DFT results

Q: What does vdW-DF-cx give for TiS in P-6m2?
A: The elastic-constant Debye temperature T_D is 655.3 K.

Task: estimate the PBEsol result for HfNbF6 in Fm-3m (+1% biaxial strain in the (111) plane, other dimensions held).
Answer: mean density of states in a window of roughly ±0.2 eV centred on E_F 1.268 states/eV per atom, elastic strain energy 2.251 meV atom⁻¹ and average in-plane stress (tensile positive) 1.868 GPa

Task: estimate the PET-OMat-S (machine-learned potential) result for Ta₄Re₃ in I4/mmm, tetragonal.
Answer: volume 16.7 Å3/atom

Task: estimate the r²SCAN+D3(BJ) result for HfSnS₃Se in Pm, monoclinic.
Answer: G_VRH 21.21 GPa, isotropic Young's modulus in the Voigt–Reuss–Hill (VRH) scheme 52.89 GPa and Hill-averaged Poisson ratio 0.246

Task: estimate the r2SCAN result for Zn7S5SeTe in R3m (+1% uniaxial strain along [0001]).
Answer: volume 21.3 Å3/atom

Task: estimate the LDA result for SnWS₂Se₂ in C2/m, monoclinic.
Answer: mean density of states in a window of roughly ±0.2 eV centred on E_F 0.438 states/eV per atom

Task: estimate the HSE06 result for BaCuO₆I in P312, trigonal (remark: doubtful: the run may have ended in a false, metastable or unconverged electronic or spin state).
Answer: calculated E_g 0.00 eV

Q: What does r2SCAN give for Pd₃Co₂ in Cmmm, orthorhombic?
A: The wavenumber of the lowest-lying optical phonon at the Brillouin zone centre (negative if imaginary) is -110.0 cm-1.